Computed values

Calculations on the etch step (*N)2(*NH)GaF → the surface without it + GaF(g) (GaF leaving; once the site has reacted with 1 HF) on bare GaN(10-10) slab (0.99 nm² cell) with r²SCAN+rVV10 (remark: it's only for a move to another site; the saddle may be that of another motion) yield a Ga-N distance at the transition state (a bond that the reaction breaks, shortest of 3) of 2.35 Å and a Ga-N distance at the transition state (a bond that the reaction breaks, longest of 3) of 5.42 Å.